Simulation summary

With ωB97M-V//ωB97X-D3(BJ), we obtain for gaseous AuCl(N2) (name: chloro(dinitrogen)gold) a proportion of Au 6s character in the extra electron's orbital at the fragmented anion geometry of 66 %, a proportion of Cl 3p character in the extra electron's orbital at the fragmented anion geometry of 17 %, a proportion of Au 5d character in the extra electron's orbital at the fragmented anion geometry of 4 %, an excess-electron orbital weight outside the occupied shells of the isolated atoms (dissociated anion) of 10 % and a root-mean-square radius of the orbital occupied by the excess electron in the dissociated anion of 2.1 angstrom.